DFT results

Cd<sub>5</sub>S<sub>4</sub>Se (space group Imm2) by r2SCAN => energy of formation -0.81 eV/atom
ZrMoS4 (space group Pm) by HSE06+D3(BJ) (remark: without LO-TO splitting) => top optical phonon 418 cm-1
HfSi<sub>2</sub>GeO<sub>8</sub> (space group Cmm2) by RPA@r²SCAN => energy of formation -2.74 eV/atom
indium aluminum nitride (In<sub>5</sub>Al<sub>3</sub>N<sub>8</sub>) (space group Cm) by PBEsol => calculated smallest direct gap 0.488 eV
Si2Te (space group Cmcm), at 4 GPa by r²SCAN+rVV10 => lattice constant a 3.895 Å, lattice constant b 19.38 Å, lattice constant c 3.789 Å, density 4.269 g/cm³, mean distance to the nearest neighbour 2.388 Å, shortest distance from Te to its first shell of neighbours 2.505 Å
hafnium platinum selenide (Hf<sub>3</sub>PtSe<sub>8</sub>) (space group P-3m1), +1.6% isotropic strain within the (0001) plane by HSE06+D3(BJ) => calculated smallest direct gap 1.382 eV, energy relative to the unstrained cell 5.945 meV/atom, mean in-plane stress, positive in tension 2.540 GPa
strontium zirconium fluoride (SrZrF<sub>6</sub>) (space group Fm-3m) by PBEsol => lowest optical phonon at the zone centre (negative if imaginary) 29.75 cm⁻¹, mean electronic relative permittivity 1.924, long-wavelength refractive index (mean over directions) 1.387, birefringence (extraordinary less ordinary index) 0.000
CaGeP2O8 (space group C2/m), on the lattice of CaSnP2O8 by r²SCAN+D3(BJ)-ATM => calculated band gap 4.42 eV
beryllium zinc sulfide (BeZnS<sub>2</sub>) (space group P-4m2), +1.5% isotropic strain within the (001) plane by rSCAN => energy relative to the unstrained cell 2.838 meV/atom, mean in-plane stress, positive in tension 1.827 GPa
Al5P4As (space group I-4), at 1.5 GPa by PBEsol => lowest optical phonon at the zone centre (negative if imaginary) 131.9 cm⁻¹, mean lattice thermal conductivity at 300 K 38.05 W/(m K), lattice thermal conductivity across the c axis at 300 K 38.19 W/(m K), lattice thermal conductivity along the c axis at 300 K 37.78 W/(m K), mean lattice thermal conductivity at 300 K with a single isotope of each element 38.05 W/(m K)
In<sub>5</sub>PAs<sub>4</sub> (space group Imm2) by PET-MAD-S 1.6 (machine-learned potential) => volume 27.9 Å³/atom
NiCuZnAl (space group P4mm), on the lattice of PdCuZnAl by LDA => density of states within about 0.2 eV of the Fermi level 0.358 states/eV per atom, mean Fermi velocity 8.026 10⁵ m/s
In3P2N (space group I-4m2) by PET-OMat-S (machine-learned potential) => mean lattice thermal conductivity at 300 K 26.64 W/(m K), lattice thermal conductivity across the c axis at 300 K 28.61 W/(m K), mean lattice thermal conductivity at 300 K with a single isotope of each element 26.73 W/(m K)
Pb5Se4Te (space group C2/m) by r2SCAN (remark: doubtful) => hole mass (harmonic mean over directions) 0.140 m_e
SrGa<sub>2</sub>B<sub>2</sub>N (space group I4/mmm) by HSE06 => volume 13.5 Å³/atom
strontium copper arsenide (SrCuAs) (space group P6<sub>3</sub>/mmc) by PET-OMat-S (machine-learned potential) (remark: without LO-TO splitting) => top optical phonon 189 cm-1
GaCl<sub>2</sub>Br (space group C2/m), at 3 GPa by sX-LDA => calculated band gap 4.58 eV
intermetallic YRuGa<sub>5</sub> (space group P4/mmm) by MS2 => calculated band gap 0.00 eV
AgHg<sub>2</sub>BSe<sub>4</sub> (space group Pmn2<sub>1</sub>) by PBEsol => volume 23.4 Å³/atom
Zr2VN3 (space group Amm2), on the lattice of Nb2VN3 by HSE06 => calculated band gap 0.00 eV
cesium yttrium scandium sulfide (Cs<sub>2</sub>YScS<sub>4</sub>) (space group P-3m1) by PET-OMat-S (machine-learned potential) => energy of formation -1.77 eV/atom
silver indium telluride (AgInTe<sub>2</sub>) (space group I-42m) by GW (G₀W₀@r²SCAN) => calculated smallest direct gap 1.895 eV; vs lab value: AgInTe2 (I-42d): smallest direct gap = 1.12 eV (300 K, absorption)
magnesium cadmium zinc sulfide (Mg<sub>2</sub>CdZnS<sub>4</sub>) (space group R3m) by r2SCAN => energy of formation -1.19 eV/atom
ZrSn<sub>2</sub>S<sub>2</sub>Se<sub>4</sub> (space group P3m1), +1.2% [0001] uniaxial strain by MACE-MPA-0+D3(BJ) (machine-learned potential) => energy relative to the unstrained cell 0.331 meV/atom, uniaxial stress, positive in tension 0.361 GPa